Simulation summary

Compound; Space group; System; Functional; Remark; Result
amorphous In-Zn oxide (In:Zn = 2:1); -; "O atom (bonded to 3 In and 1 Zn; 3.99 Å from the defect) at two interstitial H from a split H2 (charge 0; as one H on metal and a hydroxyl; the metals nearest to either H are Zn at 1.6 Å, Zn at 2.4 Å, In at 2.5 Å, Zn at 2.6 Å and In at 2.7 Å)"; DFT-r2SCAN; "such values missed their lab check; a learned potential made the glass"; "¹⁷O QCC (C_Q) 1.92 MHz; asymmetry parameter η of the electric field gradient tensor 0.81"
w-aluminum nitride; -; complex of a N vacancy and Sc on the Al site, charge +3, atom: Al with 4 N at 1.82 to 2.14 Å and 3 Al at 2.61 to 2.62 Å, 2.7 Å from the defect; DFT-r2SCAN; -; "net Bader charge on Al in the ground state 2.37 e; change in Al Bader charge relative to the perfect crystal -0.03 e"
wurtzite ZnO(10-10) surface, hydroxylated to 3.0 terminal OH nm⁻² and 3.0 bridging OH nm⁻², with 3.0 H2O nm⁻²; -; reaction O-H* + WF6 → O-WF5* + HF (first ligand exchange), slab model with a 1.34 nm² lateral cell; RPBE//r2SCAN+rVV10; "not checked against measurements; other bonds change too"; "adsorption energy before reaction (negative if bound) -0.24 eV; E_rxn (separated products vs. separated reactants) 0.03 eV; E(adsorbed products) − E(separated reactants), before desorption -0.12 eV; energy of desorption of the gaseous product 0.15 eV"
PdSi; Pnma; free-standing 1.12 nm thick (100) film, 16 atomic layers, both faces Si-terminated and cut 0.97 Å above the next Pd layer; RPBE on rescaled r2SCAN geometries; -; Fermi-level DOS per atom 0.378 states/(eV atom)
CH3NCCH2(a) → CH3N(a) + CH2C(a) at the Al-terminated Ni2Al3(10-11) surface; -; -; rev-vdW-DF2; not checked against measurements; energy change of the surface reaction, each species adsorbed on its own -0.52 eV
amorphous In-Zn oxide (In:Zn = 1:2); -; "Zn atom (bonded to 4 O; 3.80 Å from the defect) at interstitial H (charge -1; as H on metal; nearest metals Zn at 1.6 Å, Zn at 1.9 Å, In at 2.2 Å, Zn at 3.0 Å and In at 3.4 Å)"; DFT-r2SCAN; "such values missed their lab check; a learned potential made the glass; usually not the lowest form at this charge"; "C_Q (e²qQ/h) of ⁶⁷Zn -29.7 MHz; asymmetry parameter η of the electric field gradient tensor 0.80"
bare Co(0001); -; C atom (bonded to 3 F and C) of intact adsorbed CF3COOH, coverage 1.19 per nm²; PBEsol ΔSCF on r2SCAN+rVV10 geometries; its lab check passed, but had no case like this; BE(C 1s) relative to the Fermi edge with single-line experimental calibration 291.31 eV
adsorbate-free rutile-type TiO2(110); -; ordered monolayer of the phosphonic acid C11H25O4P (R-PO(OH)2 → RPO3H* + H*, R = 11-hydroxyundecyl, H* on a surface anion), 5.23 × 10¹⁴ molecules/cm², 2 per cell; rev-vdW-DF2; "this kind of calculation missed its lab check; sensitive to the slab's thickness; such tilts were far too large; not every molecule is bonded to the surface; protons moved, so the layer isn't quite the equation's product"; tail tilt ⟨θ⟩ from the surface normal 18 °
*HCO → *CH + *O on the Si/Ti-terminated Ti5Si3(0001) facet; -; -; rev-vdW-DF2; "this method missed its lab check; the program warned about an electronic state"; reaction barrier measured from the adsorbed reactant 0.41 eV
bare Ir(111); -; loss peak (mostly the antisymmetric deformation of CH3 bonded to N) in the infrared difference spectrum (after less before, reacting groups only, field normal to the surface, 20 cm-1 line width) of the step NMe2* + H* → HNMe2 (earlier: HNMe2 dissociates at a bond to H), 1.0 nm² cell; r2SCAN+rVV10; "such values missed their lab check in r2SCAN+rVV10; the product may have lower forms"; harmonic normal-mode frequency 1463 cm-1
HCl* → Cl* + H* elementary step on the (110) facet of Mo3Si (Si termination, 8.9 C/nm² precoverage); -; slab area 1.35 × 10⁻¹⁴ cm² per cell; optB88-vdW//rev-vdW-DF2; "the same calculation in rev-vdW-DF2 missed its lab check on clean surfaces' barriers; the surface itself rearranges; may include a further rebuilding of the surface; any barrier to entering the layer is left out"; ETS relative to the gas-phase reactant -0.08 eV
OH-terminated amorphous InGaZnO4 (6.9 OH nm⁻²); -; "O atom (in C4H11O3Si; bonded to C and Si; accepting an H bond from O) of the adsorbed product of the step O-Si(OEt)3* + H2O → O-Si(OH)(OEt)2* + EtOH (earlier: Si(OEt)4 binds at O-H and loses OEt as EtOH), at a coverage of 0.86/nm²"; r2SCAN ΔSCF on r2SCAN+rVV10 geometries; "not checked against measurements; one small patch, and a learned potential made the glass; the surface is metastable, as it has a lower form; the product may have lower forms"; "O 1s core-level shift relative to O bonded to C and Si in gas-phase TEOS -0.81 eV; initial-state part of the O 1s shift (relative to O bonded to C and Si in gaseous Si(OEt)4) 0.02 eV; final-state (screening) part of the O 1s shift (relative to O bonded to C and Si in gaseous Si(OEt)4) -0.83 eV"
amorphous phase of In-Ga-Zn-O with 3:2:1 cation stoichiometry; -; "O atom (bonded to 1 In and 2 Ga; 2.65 Å from the defect) at interstitial H (charge +1; as a hydroxyl; nearest metals Ga at 2.2 Å, Ga at 2.4 Å, Zn at 2.5 Å, In at 3.0 Å and In at 3.0 Å)"; DFT-r2SCAN; "not checked against measurements; a learned potential made the glass; without the cell's charged background, about 0.2 eV higher per unit of positive charge; with the core hole its sign may differ"; "ΔEB(O 1s, initial state) with respect to the pristine-film O average 0.42 eV; initial-state O 1s core-level shift (CLS) from the same atom's binding energy in the pristine structure 0.33 eV"
Cu diffusion along the coincidence interface of Rh(111) with Si-terminated 3C-SiC(111); -; matched at 4:3 surface cells, rotated by 30°, SiC strained by 0.7% and 0.7%; DFT-PBEsol; "the same calculation in r2SCAN missed its lab check; an idealized interface; may depend on the cell's width"; energy difference between the Cu interstitial or interstitialcy and the most stable state of Cu there 3.27 eV
4H-SiC; P63mc; F on C's site next to interstitial F, on the quasi-cubic site of C, net spin 1 μB at charge +1 and 0 μB at charge 0; DFT-HSE06; -; "offset ΔQ of the potential energy curve minima for charge states +1 and 0 0.44 amu^½ Å; maximum atomic displacement between charge states +1 and 0 0.03 Å"
hexagonal gallium(III) nitride; -; complex of F on the N site and As on the N site, charge +1, spin 1/2, about C1 symmetry, nucleus: Ga with 3 N at 1.92 to 1.94 Å, 2.9 Å from the atom with the most spin; PBEsol on HSE06 geometries; "this charge is never the stable one; the isotropic part lacks core polarization"; "⁶⁹Ga isotropic hyperfine coupling 369 MHz; Ga-69 dipolar hyperfine constant A_dip (A∥ = A_iso + 2A_dip) 38.4 MHz"
the reaction HCHO* → HCO* + H* on Ru(0001) precovered with 1.3 PhEt per nm²; -; 1.59 nm² cell, PhEt: ethylbenzene; harmonic transition-state theory on r2SCAN+rVV10//rev-vdW-DF2; "the same calculation in rev-vdW-DF2 missed its lab check on clean surfaces' barriers; an adsorbed state may be short-lived"; log₁₀(k_−1/s⁻¹), reverse step, per site with θ = 1 for each reacting adsorbate, T = 300 °C 7.1
surface reaction cyclo[CH2CH2CH2CH2CH2CH2](ads) → cyclo[CH2CH2CH2CH2CH2CH](ads) + H(ads) on Rh(100); -; -; rev-vdW-DF2; this method missed its lab check; "reaction barrier measured from the adsorbed reactant 0.45 eV; ETS relative to the gas-phase reactant -0.29 eV"
B-niobium(V) oxide; -; Ce on the Nb site; r2SCAN with HSE06 band edges; "a further charge may be stable; not checked against measurements"; "max. stable charge state q 3 e; lower limit of the stable charge states -2 e"
a-Ga2O3; -; O atom (neighbours Ga at 1.82 Å (which has 4 O), Ga at 1.89 Å (4 O), Ga at 1.93 Å (4 O)), quenched, defect-free, sample ID 5, 1 eV broadening applied, energy calibrant: measured ZnO peak; r2SCAN with half a core hole; "not checked against measurements; a learned potential made the glass"; "maximum cross-section σ_max of the 1st of 3 O K-edge absorption peaks 0.90 Mb; maximum cross-section σ_max of O K-edge absorption peak 2 of 3 1.08 Mb; O K-edge XAS peak height (absolute cross section, 3rd of 3 peaks) 1.37 Mb"
amorphous In-Ga oxide (In:Ga = 2:1); -; "In atom (bonded to 6 O; 3.75 Å from the defect) at an O vacancy (charge +2; the missing O was bonded to 2 In and 1 Ga; nearest metals Ga at 2.0 Å, In at 2.3 Å, In at 2.6 Å, Ga at 2.9 Å and Ga at 3.7 Å)"; DFT-r2SCAN; "such values missed their lab check, which had only other elements; a learned potential made the glass"; "¹¹⁵In NQCC (C_Q) -228 MHz; asymmetry parameter η of the electric field gradient tensor 0.64"
rhombohedral bismuth(III) selenide; -; Sn on the Se site, 6c Wyckoff site, 3 Bi neighbors, mean distance 2.85 Å; r2SCAN+rVV10; a lower state may be missing; number of unpaired electrons per defect of charge +2 0.0
monoclinic zirconium dioxide; No. 14; complex of N on the O site and Mg on the Zr site, charge +3, at a 3-fold site of O, C1 symmetry, local vibrational mode: the 3rd highest of 3; DFT-r2SCAN; -; "fraction of the mode's kinetic energy on one O atom 1.27 Å from the defect N atom 0.43; fraction of the mode's kinetic energy on one O atom 1.26 Å from the defect N atom 0.42; fraction of the mode's kinetic energy localized on the defect's N atom 0.14"
Nb4 on S-deficient monolayer MoS2 (freestanding, one S vacancy per 16 top S sites); -; lowest-energy geometry found, no chemical reaction with the support; rev-vdW-DF2; "the same calculation in r2SCAN+rVV10 missed its lab check; rests on an intact structure that is metastable against reacting with the surface; the program warned about an electronic state; the flat form isn't level"; cluster binding energy per atom with respect to atoms in vacuum (> 0 if bound) 5.49 eV
MgO (magnesia); No. 225; Au on the Mg site, charge +1, spin 1, about Oh symmetry, nucleus: Mg with 6 O at 2.06 to 2.10 Å, 4.26 Å from the atom with the most spin, mean of 6 alike; PBEsol on HSE06 geometries; -; "CQ(²⁵Mg) 0.36 MHz; N↑ − N↓ in the atom's Voronoi cell 0.010 electrons"
cleavage of CH3N(CH2)CH3* into CH3N(CH2)CH2* and H* on Al/Cu-terminated η2-CuAl(001) (setting with b shortest and a longest); -; -; harmonic transition-state theory on r2SCAN+rVV10//rev-vdW-DF2; the same calculation in rev-vdW-DF2 missed its lab check on barriers; "log10 of the forward rate constant in s⁻¹ at 200 °C -1.3; log10 of the forward rate constant in s⁻¹ at 300 °C 1.1; log10 of the forward rate constant in s⁻¹ at 400 °C 2.9; log₁₀(k_−1/s⁻¹), reverse step, per site with θ = 1 for each reacting adsorbate, T = 300 °C 1.0"
Ni3Al; Pm-3m; He trapped at a vacancy of Al, He next to 12 Ni, including the vacancy's formation, He taken from He gas, removed Al referred to the pure element; RPBE on rescaled r2SCAN geometries; "not checked against measurements; run without spin, though r2SCAN would give the crystal moments"; "energy of solution ΔE_sol (ZPE not included) 5.14 eV; solution energy including r2SCAN zero-point energy 5.21 eV"
amorphous phase of In-Ga-Zn-O with 3:1:1 cation stoichiometry; -; O atom (bonded to 3 In at 2.09 to 2.15 Å), quenched structure 5, no defects; DFT-r2SCAN; "such values missed their lab check; a learned potential made the glass"; "¹⁷O QCC (C_Q) 4.72 MHz; asymmetry parameter η of the electric field gradient tensor 0.63"
O vacancy with added H and F near the interface of amorphous Al2O3 on β-Ga2O3(-201); -; 1.1 Å from interface 1 on the amorphous Al2O3 side; DFT-r2SCAN; "one site in one model; its depth differs with its charge; this method missed its lab check"; "d(O-H), q = +2 0.974 Å; harmonic ν(O-H) at charge state +2 3586 cm-1; anharmonic O-H stretch vibration wavenumber, q = +2 3393 cm-1; harmonic O–deuterium stretch wavenumber, q = +2 2610 cm-1; anharmonic O-D stretch wavenumber at charge state +2 2508 cm-1"
fluorinated (110)-oriented rutile SnO2 with a surface fluorine concentration of 9.3 atoms nm⁻²; -; reaction Sn* + 4 F* + 3 CH4(g) → Sn vacancy + SnF(CH3)3(g) + 3 HF(g) at a top Sn atom (originally bonded to 5 O and 1 F), periodic surface cell, 1.29 nm² in area; RPBE//r2SCAN+rVV10; "r2SCAN+rVV10 missed its lab check on which materials etch; sensitive to the slab's thickness"; overall reaction energy per removed atom 4.69 eV
β-Si3N4(0001) with 6.0 NH2/nm² and 6.0 NH/nm²; -; band of the O-C stretch of CH3 bonded to O (2 modes per cell) at the reacting site after the step N-H* + SiPh(OMe)3 → N-SiPh(OMe)2* + MeOH, computational cell 1.5 nm² in area; rev-vdW-DF2; the product may have lower forms; average interatomic distance in the bonds that stretch 1.430 Å
Co substituting for Al at the Σ5 (310)[001] symmetric tilt grain boundary in IrAl with the CsCl structure; -; one segregated atom for every 0.85 nm² of boundary; RPBE; not checked against measurements; segregation energy at the most stable site, relative to a substitutional site in bulk IrAl (negative = favorable segregation) -0.12 eV